Computed values

Q: What does DFT-r2SCAN give for a Ga atom (bonded to 4 O; 3.20 Å from the defect) at interstitial H (charge -1; as a hydroxyl; nearest metals Ga at 2.4 Å, Ga at 2.4 Å, Ga at 2.5 Å, Ga at 2.8 Å and Ga at 3.2 Å) in amorphous Ga2O3 (remark: not checked against measurements; a learned potential made the glass; metals trap two of the electrons, and in HSE06 such forms are almost never as stable as charge +1; includes a lasting rearrangement of the glass; without the cell's charged background, about 0.2 eV higher per unit of positive charge; with the core hole its sign may differ)?
A: The Ga 1s XPS binding energy shift (initial-state approximation) referenced to the mean of all Ga sites in the defect-free film is 0.28 eV and the Ga 1s binding energy shift in the initial-state approximation, relative to the same atom without the defect is 0.04 eV.

Q: What does DFT-r2SCAN give for a Ga atom (neighbours O at 1.85, 1.92, 1.99 and 2.00 Å; H at 1.65 Å; nearest metal In at 3.08 Å; 1.65 Å from the defect) at interstitial H (charge -1; as H on metal; nearest metals Ga at 1.6 Å, In at 2.0 Å, Ga at 2.9 Å, Ga at 3.1 Å and Ga at 3.1 Å) in InGaZnO$_4$ in a low-density amorphous state at 5.24 g/cm³ (remark: not checked against measurements; a learned potential made the glass; usually not the lowest form at this charge; without the cell's charged background, about 0.2 eV higher per unit of positive charge; with the core hole its sign may differ)?
A: The Ga 1s XPS binding energy shift (initial-state approximation) referenced to the mean of all Ga sites in the defect-free film is 0.07 eV and the Ga 1s binding energy shift in the initial-state approximation, relative to the same atom without the defect is -0.23 eV.

Task: estimate the DFT-r2SCAN result for a Ga atom (with a share of the trapped electrons; neighbours O at 1.88, 1.92 and 2.02 Å; nearest metal Ga at 2.48 Å; 2.39 Å from the defect) at interstitial H (charge -1; as a hydroxyl; nearest metals Ga at 2.4 Å, Ga at 2.4 Å, In at 2.5 Å, In at 2.6 Å and Ga at 3.0 Å) in amorphous indium-gallium oxide (1:5 In:Ga) (remark: not checked against measurements; a learned potential made the glass; metals trap two of the electrons, and in HSE06 such forms are almost never as stable as charge +1; without the cell's charged background, about 0.2 eV higher per unit of positive charge; with the core hole its sign may differ).
Answer: Ga 1s XPS binding energy shift (initial-state approximation) referenced to the mean of all Ga sites in the defect-free film -0.02 eV and Ga 1s binding energy shift in the initial-state approximation, relative to the same atom without the defect -0.27 eV

Task: estimate the DFT-r2SCAN result for a Ga atom (bonded to 4 O; 2.54 Å from the defect) at an O vacancy holding one H (charge -1; as H on metal; the missing O was bonded to 1 In and 2 Ga; nearest metals In at 1.5 Å, Ga at 1.7 Å, Ga at 2.7 Å, Ga at 3.5 Å and In at 3.7 Å) in amorphous indium-gallium oxide (1:1 In:Ga) (remark: not checked against measurements; a learned potential made the glass; metals trap two of the electrons, and in HSE06 such forms are almost never as stable as charge +1; without the cell's charged background, about 0.2 eV higher per unit of positive charge; with the core hole its sign may differ).
Answer: Ga 1s XPS binding energy shift (initial-state approximation) referenced to the mean of all Ga sites in the defect-free film -0.15 eV and Ga 1s binding energy shift in the initial-state approximation, relative to the same atom without the defect -0.22 eV